Computed values

Calculations on the barium platinum antimonide BaPt<sub>6</sub>Sb<sub>4</sub> (space group I-42m) with r2SCAN yield a formation energy of -0.50 eV atom⁻¹.